First-principles data

* Ga₂Hf₆Ni [P-62m, hexagonal]: optB86b-vdW (remark: doubtful: it includes the strain energy of another functional's geometry) E_f -0.4 eV/atom
* Co2P2SeS [P21]: LDA+U V/N 13 Å^3/atom
* AlAs₃In₅P₃ [P3m1, trigonal]: LDA (remark: doubtful: the gap is so narrow that the bands may be inverted) harmonic average of the effective mass of holes over crystal directions 0.053 m0
* BCu₂InSe₄ [I-4, tetragonal]: LDA V/N 20 Å^3/atom
* SSnTe₇Zr₃ [P3m1, trigonal]: HSE06 (remark: doubtful: it includes the strain energy of another functional's geometry) E_f -0.9 eV/atom
* B₂CaHfO₆ [R-3c, rhombohedral], -2.4% isotropic strain within the (0001) plane: r2SCAN a-axis lattice constant 4.784 Å, unit-cell parameter c 33.52 Å, ρ_calc 5.041 g/cm3, nearest-neighbor distance averaged over all atoms 1.538 Å, shortest bond length from B to its first coordination sphere 1.369 Å, distance from B to its farthest first-shell neighbor 1.369 Å
* MgCuP [F-43m]: evGW0@r²SCAN theoretical minimum vertical band gap 1.205 eV
* Br₅CaClCr [P1, triclinic]: r2SCAN magnetization M 0.2 μ_B/atom